According to r2SCANh, La3BeTiS7 [P63] has a calculated direct band gap of 1.21 eV, a bandgap calculated with spin–orbit coupling (SOC) of 1.20 eV, a density of 4.30 g/cm³ and an energy relative to competing phases of 20 meV/atom.

At the DFT-HSE06 level, Be4Sr2BaSi4B4O21 [Pmn21, no. 31] shows a calculated direct band gap of 8.30 eV.

According to DFT-HSE06, TmHS [P-6m2] (remark: 4f levels left out) has a calculated direct band gap of 3.07 eV and a bandgap calculated with spin–orbit coupling (SOC) of 2.40 eV.

At the DFT-HSE06 level, PtNiO3 [R-3, no. 148] shows a calculated direct band gap of 3.60 eV.